At the r2SCAN meta-GGA level, B1 N1 O1 Sr1 (No. 14) shows a G-modulus of 40 GPa and a Young's modulus (Y) of 103 GPa.

According to the study of a defect (r2SCAN+rVV10, along one configuration coordinate), Se-site As in Ga1 Ge8 Li1 S12 Se16 Zn10 (No. 5) has a room-temperature spectral width of the acceptor emission of 0.38 eV and a Huang–Rhys parameter S of the defect center of 22.9.

According to r2SCAN+rVV10, the (211) surface of Ba2PbTiO6 (Fm-3m) has an ionization potential of 5.37 eV.

According to r2SCAN meta-GGA, Ag3 Ge4 P6 Sn1 (No. 121) has a compression modulus of 69 GPa.

At the r2SCAN meta-GGA level, Hf3 O8 Si1 (No. 121) shows a ρ of 9.07 g/cm³, a decomposition energy (negative if stable) of 58 meV per atom and a cohesive energy Ec of 7.44 eV atom⁻¹.

At the r2SCAN0 level, Mg15BeO16 (P42/nmc) shows a theoretical band gap of 4.29 eV.

According to r2SCAN+rVV10, Au1 F31 Ge16 (No. 6) has a magnetic moment of 0.00 μ_B/atom.

According to HSE06 hybrid DFT, Hf1 N1 Ti4 (No. 15) has a theoretical band gap of 0.00 eV.

According to r2SCAN+rVV10, Bi3 Hf1 K3 S8 (No. 166) has a V/N of 26.9 A^3/atom.

According to r2SCAN meta-GGA, Al3 F11 H4 Rb6 (No. 111) has a ΔHf of -2.65 eV atom⁻¹.

According to RPBE, Mn1 N1 Ni3 (No. 221) (remark: on (100)) has a RPBE potential of zero charge U_PZC of -0.42 V and an areal double-layer capacitance Cdl from DFT-RPBE of 23.2 μF/cm².

At the r2SCAN+rVV10, for its lowest face level, Ba6 Nb3 O18 Ru2 Tl1 (No. 164) shows a γs of 0.20 J/m² and a work function of 3.61 eV.

According to r2SCAN+rVV10, Re1 S1 Te1 (No. 216) has a G-modulus of 51 GPa and a Young's modulus (Y) of 128 GPa.

At the DFT (PBEsol) level, Cd7 Cu4 Na1 (No. 127) shows a magnetic moment of 0.00 μ_B/atom.

At the r2SCAN+U level, ZnAlCrO4 (Imma) shows a magnetic moment of 0.00 μ_B/atom.

At the r2SCAN meta-GGA level, Ca1 O5 Pd2 (No. 63) shows a ΔHf of -1.19 eV atom⁻¹.

According to DFT (PBEsol), Cs2 Cu1 Rb1 S4 Se1 W1 (No. 11) has a V/N of 33.3 A^3/atom.

At the r2SCAN meta-GGA level, MoRe7Al4 (P2/m) shows a mean E_vac for a set of vacancies of 2.60 eV.

According to r2SCAN meta-GGA, Mo2Al3Si (P3112) has a ΔHf of -0.30 eV atom⁻¹.

At the r2SCANh level, Ag12 Ge5 Hg6 Pd1 S24 (No. 1) shows a ρ of 5.64 g/cm³.

According to r2SCAN meta-GGA, B1 Ca1 N3 Sr2 (No. 123) has a ΔHf of -1.14 eV atom⁻¹.

According to r2SCAN meta-GGA, Hf11 Ni1 O24 (No. 2) has a ρ of 9.76 g/cm³, a decomposition energy (negative if stable) of 49 meV per atom and a cohesive energy Ec of 7.48 eV atom⁻¹.

At the HSE06 hybrid DFT level, fergusonite YNbO4 (C2/c) shows a magnetic moment of 0.00 μ_B/atom.

According to r2SCAN meta-GGA, ZrCuHg (Pnma) has a compression modulus of 115 GPa.